Simulation summary

[HSE06-D3(BJ)//r2SCAN+rVV10] hydroxylated wurtzite ZnO(0001) (5.6 bridging OH/nm²), reaction O-H* + HfCp(NMe2)3 → O-Hf(C5H5)(NMe2)2* + HNMe2 (HfCp(NMe2)3 = (cyclopentadienyl)tris(dimethylamido)hafnium), 1.08 nm² cell (remark: r2SCAN+rVV10 missed its lab check on barriers; a lower path may exist; a lower, reacted state exists; includes a rearrangement of the surface; other bonds change too; the adsorbed molecule has a nearly broken bond; the polar slab has an unscreened field): activation barrier (from the adsorbed state) = 0.14 eV
[optB88-vdW//r2SCAN+rVV10] amorphous HfO2 surface bearing 6.7 OH groups per nm², reaction C3H4F3S* → C3H3F3 + S* + H* at a full inhibitor layer of CF3C2H4SH (bound by CF3C2H4SH + OH* → C3H4SF3* + H2O; 3.3 per nm²), 1.19 nm² cell (remark: r2SCAN+rVV10 missed its lab check on layers' densities and losses; one patch of a glass that a learned potential made): activation barrier = 1.86 eV, reaction energy (to the adsorbed products) = 1.33 eV, reaction energy (to the separated products) = 2.12 eV, desorption energy of the gaseous product = 0.79 eV
[RPBE//r2SCAN+rVV10] bare TiN(100), reaction C2H5S2* → C2H4 + HS* + S* at a full inhibitor layer of 1,2-ethanedithiol (bound by ethanedithiol → C2H5S2* + ½ H2; 3.4 per nm²), 1.78 nm² cell (remark: r2SCAN+rVV10 missed its lab check on layers' densities and losses; a structure isn't fully relaxed; the reference surface relaxed to a lower form): activation barrier = 1.67 eV
[r2SCAN+rVV10] clean TiSi2(001) with the C54 structure, reaction [C2H6N]* + Ru(tmm)(CO)3 → [C2H6N]Ru(tmm)(CO)2* + CO (Ru(tmm)(CO)3 = tricarbonyl(trimethylenemethane)ruthenium) at a full inhibitor layer of bis(dimethylamino)dimethylsilane (bound by SiMe2(NMe2)2 → SiC4H12N* + C2H6N*; 1.3 per nm²), 1.57 nm² cell (remark: not checked against measurements; a higher saddle may lie on the way; from a constrained structure, not a true saddle; the constraint may raise the top; the slab has a lower form; the true top may be higher): activation barrier (from the adsorbed state) = 4.10 eV
[RPBE//r2SCAN+rVV10] bare NiSi(010) slab cut from the Pnma cell with b as its shortest edge, reaction Mo(CO)6 → Mo(CO)5* + CO*, 1.13 nm² cell (remark: r2SCAN+rVV10 missed its lab check on barriers; a lower path may exist; the slab has a lower form): activation barrier (from the adsorbed state) = 0.14 eV, transition-state energy (relative to the separated reactants) = 0.92 eV
[ωB97M-V//r2SCAN+rVV10] Si0.5Ge0.5(100)-(2×1) slab with one H adsorbed on each atom of the surface dimers, reaction Si-H* + HfCp(NMe2)3 → Si-Hf(C5H5)(NMe2)2* + HNMe2 (HfCp(NMe2)3 = (cyclopentadienyl)tris(dimethylamido)hafnium), 1.22 nm² cell (remark: r2SCAN+rVV10 missed its lab check on barriers; one random arrangement of the alloy): activation barrier (from the adsorbed state) = 0.78 eV, transition-state energy (relative to the separated reactants) = -0.03 eV
[r2SCAN+rVV10] clean Pt(111) surface, reaction Ru(EtCp)(dmpd) → Ru(EtCp)* + dmpd* (Ru(EtCp)(dmpd) = (2,4-dimethylpentadienyl)(ethylcyclopentadienyl)ruthenium), 1.07 nm² cell (remark: this method missed its lab check on barriers; a higher saddle may lie on the way; crowded by its periodic images; its electronic state is in doubt; the adsorbed molecule has a nearly broken bond; the saddle may be that of another motion): activation barrier (from the adsorbed state) = 1.53 eV
[optB88-vdW//r2SCAN+rVV10] amorphous MoO3 with 4.1 OH/nm² (model of the native oxide on Mo), reaction Ru(EtCp)2 → C14H17Ru* + H* (by C-H scission; Ru(EtCp)2 = bis(ethylcyclopentadienyl)ruthenium) at a full inhibitor layer of ethanol (bound by EtOH + OH* → C2H5O* + H2O; 3.4 per nm²), less one molecule per cell,, 1.46 nm² cell (remark: not checked against measurements; from a constrained structure, not a true saddle; its electronic state is in doubt; one patch of a glass that a learned potential made; the adsorbed precursor is ionized, so this holds only at about one per cell): activation barrier (from the adsorbed state) = 1.41 eV
[ωB97M-V//r2SCAN+rVV10] O-Ru(cymene)(chd·H)*-decorated amorphous Ta2O5 (4.7 OH per nm²), made by O-H* + Ru(cymene)(chd) → O-Ru(cymene)(chd·H)*, reaction Ru(cymene)(chd·H)* + H2 → RuH(cymene)(chd·H)* + H* (with that H on an atom that held the fragment), 1.27 nm² cell (remark: not checked against measurements; a lower path may exist; one patch of a glass that a learned potential made; the slab has a lower form): activation barrier (from the adsorbed state) = 0.99 eV, transition-state energy (relative to the separated reactants) = 0.83 eV
[optB88-vdW//r2SCAN+rVV10] Co(0001)-(1×1)-H with H in fcc sites, reaction MoCl5 → MoCl4* + Cl*, 0.84 nm² cell (remark: r2SCAN+rVV10 missed its lab check on barriers; a structure isn't fully relaxed; the adsorbed molecule has a nearly broken bond; the saddle may be that of another motion): activation barrier (from the adsorbed state) = 0.49 eV
[r2SCAN+rVV10] Ru(0001) surface covered by disordered RuO2 with 3.8 OH/nm² (Ru native-oxide model), reaction C2H3O2* + H2O → AcOH + OH* at a full inhibitor layer of acetic acid (bound by AcOH + OH* → C2H3O2* + H2O; 3.8 per nm²), 1.57 nm² cell (remark: this method missed its lab check on layers' densities and losses; its electronic state is in doubt; one patch of a glass that a learned potential made; other bonds change too): activation barrier (from the adsorbed state) = 1.61 eV, transition-state energy (relative to the separated reactants) = 0.27 eV
[RPBE//r2SCAN+rVV10] distorted cubic TaN(100), bare, reaction Si(nPr)(OMe)3 → C6H15O3Si* + H* (by C-H scission, on the surface's metal atoms; Si(nPr)(OMe)3 = trimethoxy(propyl)silane), 1.54 nm² cell (remark: r2SCAN+rVV10 missed its lab check on barriers; a structure isn't fully relaxed; its electronic state is in doubt; the ideal slab's distortion is peculiar to this cell): activation barrier (from the adsorbed state) = 1.72 eV, transition-state energy (relative to the separated reactants) = 1.19 eV